YLuO3 (yttrium lutetium oxide) in R-3c, No. 167 was studied in PBE, where its formation energy equals -3.46 eV atom⁻¹.
Within PBEsol, SiGe in P63/mmc is found to have a formation energy of 0.28 eV atom⁻¹.
Within PBE, ordered IrSe1.5Te0.5 in P3m1, No. 156 (remark: doubtful: it includes the strain energy of another functional's geometry) is found to have a formation energy of 0.14 eV atom⁻¹.
SnCdZn4O6 (tin cadmium zinc oxide) in Cm, No. 8 was studied in LDA (remark: doubtful: it includes the strain energy of another functional's geometry), where its formation energy equals -1.38 eV atom⁻¹.
Within PBE+D3(BJ), BiSb3SeTe5 in R3m, No. 160 is found to have a formation energy of -0.17 eV atom⁻¹.
Within PBE, HgCdSSe in P3m1 is found to have a formation energy of -0.41 eV atom⁻¹.
InLiO (indium lithium oxide) in P4/mmm, No. 123 was studied in PBE, where its formation energy equals -1.11 eV atom⁻¹.
Within PBE, Ta2Nb2TiC5 (tantalum niobium titanium carbide) in Cm, No. 8 is found to have a formation energy of -0.72 eV atom⁻¹.
In2YAlN4 (indium yttrium aluminum nitride) in P1, No. 1 was studied in PBEsol (remark: doubtful: it relaxed to a cell whose proportions differ from the given one's by over 8%), where its formation energy equals -0.73 eV atom⁻¹.
Within PBE, LaYSc2O6 (lanthanum yttrium scandium oxide) in P-3m1, No. 164 is found to have a formation energy of -3.48 eV atom⁻¹.
Within rev-vdW-DF2, ordered Cd0.5Zn0.5O in P4/mmm, No. 123 is found to have a formation energy of -1.08 eV atom⁻¹.
Sr2GaTaO6 (strontium gallium tantalate) in P4/mcc, No. 124 was studied in r2SCAN (remark: doubtful: it includes the strain energy of another functional's geometry), where its formation energy equals -3.05 eV atom⁻¹.
Within PBEsol, PbHg2ZnTe4 in Amm2 is found to have a formation energy of -0.14 eV atom⁻¹.
epsilon-FeSi-type nickel monosilicide was studied in LDA (remark: doubtful: it includes the strain energy of another functional's geometry), where its formation energy equals -0.47 eV atom⁻¹. Measurements on NiSi (Pnma) find a formation enthalpy of -20.6 kcal/mol (298 K).
Ti2PbSnO6 (titanium lead tin oxide) in Pmm2, No. 25 was studied in SevenNet-l3i5 (machine-learned potential), where its formation energy equals -1.70 eV atom⁻¹.
SnSi2CO8 in P-4m2 was studied in SCAN (remark: doubtful: it includes the strain energy of another functional's geometry), where its formation energy equals -1.93 eV atom⁻¹.